With TM, we obtain for La2Pd6Sn (P-3) (remark: doubtful: the average over energy may be far from the value at the Fermi level itself, and can even change the other way) a density of states within about 0.4 eV of the Fermi level of 0.524 states/eV per atom.